DFT results

wz-GaN:Ca,Ti with 8.33% Ca and 8.33% Ti as percentages of all cation sites, cell and ions relaxed to zero stress, single Ga40Ca4Ti4N48 SQS cell by r2SCAN (remark: not checked against measurements) → electromechanical coupling kt² 3.3 %